Simulation summary

Formula & System & Method & Remark & Nuclear quadrupole coupling constant C_Q of ¹⁷O [MHz] & Quadrupolar asymmetry \\
\hline
am-InGaZnO4 & O atom (bonded to 1 In, 1 Ga and 2 Zn; 2.73 Å from the defect) at interstitial H (charge -1; as H on metal; nearest metals Zn at 1.6 Å, Zn at 1.8 Å, In at 2.7 Å, In at 2.7 Å and Zn at 3.2 Å) & r2SCAN & such values missed their lab check; a learned potential made the glass; usually not the lowest form at this charge; includes a lasting rearrangement of the glass & 3.70 & 0.80 \\